When monoclinic Zr₂TiTe₆ [C2/m, monoclinic] is calculated with rev-vdW-DF2, the formation energy per atom is -0.85 eV per atom.
We ran DFT-r2SCAN on orthorhombic CaPbTi₂O₆ [Pmm2, orthorhombic] and found that its formation energy per atom is -3.01 eV per atom.
We ran DFT-r2SCAN on rhombohedral ScYO₃ [R3̄, rhombohedral] and found that its formation energy per atom is -3.82 eV per atom.
When trigonal ScInAl₂O₆ [P3̄m1, trigonal] is calculated with DFT-HSE06, the formation energy per atom is -2.90 eV per atom.
When V3Cr5 [P4/mmm] is calculated with LAK (remark: doubtful: it includes the strain energy of another functional's geometry), the formation energy per atom is 0.30 eV per atom.
When rhombohedral Mg₂Zn₅STe₆ [R3m, rhombohedral] is calculated with DFT-PBEsol, the formation energy per atom is -0.53 eV per atom.
When PbCd4Te2Se3 [Cm] is calculated with DFT-PBEsol, the formation energy per atom is -0.42 eV per atom.
We ran DFT-r2SCAN on rhombohedral GeSi₆C₇ [R3m, rhombohedral] and found that its formation energy per atom is -0.25 eV per atom.
When orthorhombic NaCa₂TaO₅ [Immm, orthorhombic] is calculated with DFT-r2SCAN, the formation energy per atom is -2.98 eV per atom.
When trigonal YTiAu₂Ge₂ [P3m1, trigonal] is calculated with DFT-r2SCAN, the formation energy per atom is -0.63 eV per atom.
We ran DFT (LDA) on trigonal Tl₂Ga₂S₃Te [P3m1, trigonal] and found that its formation energy per atom is -0.30 eV per atom.
When rhombohedral SrAl₂SnO₆ [R3, rhombohedral] is calculated with RPA@r2SCAN, the formation energy per atom is -2.85 eV per atom.